compound	system	theory	breaking niobium–carbon bond distance [angstrom]	MBO(Nb–C) for the breaking bond	breaking Si-Si bond distance [angstrom]	MBO(Si–Si) for the bond being broken	r_Nb–Si (forming bond) [angstrom]	Mayer bond order of the forming Nb-Si bond
transition state for formation of Nb(SiH₃)(CH₃)₂Cl₂ and SiH₃CH₃ from Nb(CH₃)₃Cl₂ and Si₂H₆ by homogeneous vapor-phase silylation	singlet pathway	ωB97X-D3(BJ)	2.40	0.66	2.38	0.74	2.85	0.33